First-principles data

At the LAK on r2SCAN geometries level, an O atom (bonded to 3 In and 1 Ga; 3.04 Å from the defect) at interstitial H (charge +1; as a hydroxyl; nearest metals Ga at 2.4 Å, In at 2.5 Å, In at 2.7 Å, In at 2.9 Å and In at 3.0 Å) in amorphous InGaZnO4 (remark: such values missed their lab check; a learned potential made the glass) shows a C_Q(¹⁷O) of 3.38 MHz.